Calculated properties

## SnS2 (I41/amd), As substituting for S, 1 in 16
DFT (PBEsol) results
remark: doubtful
net spin moment of the cell: 0.332 μB
largest spin moment on one atom: 0.080 μB

## MoSe2, point defect Mo_Se⁰ in a sheet, under -1% of biaxial strain in its plane, 36-atom cell
DFT (PBEsol) results
net spin moment of the cell: 2 μB
largest spin moment on one atom: 1.618 μB